First-principles data

PET-OMat-S (machine-learned potential) run on Ti2Mo2Ru (I4/mmm) finished: bulk modulus = 202 GPa
DFT-PBEsol run on Li2TlPBr6 (R-3) finished: bulk modulus = 16 GPa
MACE-MPA-0+D3(BJ) (machine-learned potential) run on MgCd2Zn3Se6 (Cm) finished: bulk modulus = 53 GPa
DFT-PBEsol run on MgCdHgS3 (Cm) finished: bulk modulus = 60 GPa
DFT-PBEsol run on Ga3Al3P4Sb2 (Pmm2) finished: bulk modulus = 72 GPa
hybrid DFT (HSE06) run on CaAl2Se4 (I-4) finished: bulk modulus = 24 GPa
PET-MAD-S 1.6 (machine-learned potential) run on Sn4SSeTe2 (R-3m) finished: bulk modulus = 44 GPa
PET-MAD-S 1.6 (machine-learned potential) run on Bi2InSe4Cl (C2/m) (remark: doubtful: it relaxed to a cell whose proportions differ from the given one's by over 8%) finished: bulk modulus = 25 GPa
DFT-PBEsol run on GaAl6P7 (I-4m2) finished: bulk modulus = 87 GPa
DFT (LDA) run on NaMgSb (F-43m) finished: bulk modulus = 37 GPa
PET-MAD-S 1.6 (machine-learned potential) run on BaPdAg2 (R-3m) finished: bulk modulus = 50 GPa
DFT (LDA) run on wurtzite ZnSe (P63mc) finished: bulk modulus = 71 GPa; vs measured: ZnSe (zincblende, F-43m): bulk modulus 62.4 GPa
DFT-PBEsol run on Mo6RuCo (Pm-3) finished: bulk modulus = 280 GPa
DFT-PBEsol run on CsSiSe3 (P-1) finished: bulk modulus = 15 GPa
PET-OMAD-S (machine-learned potential) run on Ta2NbIr (Ama2) finished: bulk modulus = 226 GPa
PET-OMat-S (machine-learned potential) run on Pt6CuSb (Fm-3m) finished: bulk modulus = 198 GPa
DFT-PBEsol run on WRh (P4/mmm) finished: bulk modulus = 322 GPa
DFT-PBEsol run on Sr3Ga4 (Immm) finished: bulk modulus = 37 GPa
DFT-PBEsol run on In2Ga2P3As (Cmm2) finished: bulk modulus = 71 GPa
PET-OMat-S+D3(BJ) (machine-learned potential) run on BeZnTe2 (Pmn21) finished: bulk modulus = 54 GPa
rev-vdW-DF2 run on Mg2SCl2 (P-3m1) finished: bulk modulus = 33 GPa
DFT-PBEsol run on CaBi2S2O2 (Cm) finished: bulk modulus = 25 GPa
PET-OMAD-S (machine-learned potential) run on wurtzite AlAs (P63mc) finished: bulk modulus = 70 GPa; vs measured: AlAs (zincblende, F-43m): bulk modulus 77.9 GPa
PET-OMAD-S (machine-learned potential) run on ordered Sn0.25Si0.75 (Fmm2) finished: bulk modulus = 66 GPa
MACE-MPA-0 (machine-learned potential) run on Ru2IrAg (Pmmm) finished: bulk modulus = 203 GPa
DFT-PBEsol run on MnFe2Co (R-3m) (remark: doubtful) finished: bulk modulus = 224 GPa
CHGNet 0.3.0 (machine-learned potential) run on FeAlO4 (P21/c) (remark: not the ground state) finished: bulk modulus = 133 GPa
DFT-PBEsol run on La2Al2SeS3 (Pm) finished: bulk modulus = 69 GPa
PET-OMat-S (machine-learned potential) run on MgScSe2 (P4/mmm) finished: bulk modulus = 70 GPa
DFT-PBEsol run on LuSbO4 (P2/c) finished: bulk modulus = 103 GPa
DFT-PBEsol run on ordered CdS0.2Se0.8 (R3m) finished: bulk modulus = 54 GPa
SevenNet-0 (machine-learned potential) run on W2CGe (R3m) finished: bulk modulus = 160 GPa